According to optPBE-vdW, Bi incorporated on the Si sublattice (Bi$_{Si}$) (site 2 of 2) in Ru5 Si4 Ti1 (space group P4/mmm) (1 out of 16) (remark: doubtful: it includes the strain energy of another functional's geometry) has a substitution energy of 3.92 eV. According to HSE, Pd incorporated on the Ni sublattice (Pd$_{Ni}$) in As1 Ni1 Zn1 (space group F$\bar{4}$3m) (1 out of 8) (remark: doubtful: it includes the strain energy of another functional's geometry) has a substitution energy of -0.22 eV. At the r²SCAN+rVV10 level, Cu substituting for Ni in Ni2SiO4 (space group Fd-3m) (1 in 8) (remark: doubtful: it includes the strain energy of another functional's geometry) shows a substitution energy of 1.47 eV. According to GGA-PBEsol, Y substituting for La in LiLa2FeO6 (space group R-3) (1 in 8) (remark: not the ground state) has a substitution energy of 0.36 eV. According to MACE-MPA-0+D3(BJ) (machine-learned potential), Y substituting for Mg in Mg2C3 (space group Pnnm) (1 in 16) has a substitution energy of -1.30 eV. At the GGA-PBEsol level, Cd incorporated on the Pd sublattice (Cd$_{Pd}$) (11-fold site) in Pd2 Si1 (space group P31m) (1 out of 18) shows a substitution energy of 1.15 eV. At the GGA-PBEsol level, Mo incorporated on the Al sublattice (Mo$_{Al}$) in B8 AlP (1 out of 24) shows a substitution energy of 0.83 eV. At the PET-MAD-S 1.6 (machine-learned potential) level, Ga incorporated on the Sn sublattice (Ga$_{Sn}$) (6-fold site) in Ru1 Sn3 Sr1 (space group I4mm) (1 out of 15) shows a substitution energy of -0.03 eV. According to r²SCAN, Al incorporated on the Si sublattice (Al$_{Si}$) (next to 4 Mo, 1 Si and 4 Ti) in Mo3 Si4 Ti2 (space group P2$_{1}$/c) (1 out of 16) has a substitution energy of 0.62 eV. According to rev-vdW-DF2, In substituting for Ga in GaSn2Sb (space group I-42d) (1 in 8) (remark: doubtful: it includes the strain energy of another functional's geometry) has a substitution energy of 0.26 eV. At the r²SCAN-L level, Ta incorporated on the Ti sublattice (Ta$_{Ti}$) in Ga1 Pt1 Ti1 (space group P6$_{3}$/mmc) (1 out of 12) (remark: doubtful: it includes the strain energy of another functional's geometry) shows a substitution energy of 0.86 eV. At the r²SCAN+D3(BJ)-ATM level, Ag incorporated on the K sublattice (Ag$_{K}$) (10-fold site) in H5 K3 Pd1 (space group P4/mbm) (1 out of 12) shows a substitution energy of 1.49 eV.